First-principles data

α-cristobalite SiO2(101) surface with 4.9 single silanol groups per nm², band of the O-H stretch of hydrogen-bonded OH bonded to Si (the highest in wavenumber of 4 such; one mode per cell) at the reacting site before the step Si-O-H* + HfCl4 → Si-O-HfCl3* + HCl (earlier: SiCl4 binds at O-H and loses Cl as HCl, then H2O replaces the grafted group's Cl with OH, releasing HCl (three times)), slab model with a cell area of 1.6 nm² | r2SCAN+rVV10 (remark: not checked against measurements) | infrared intensity (per cell, field normal to the surface) 130 km/mol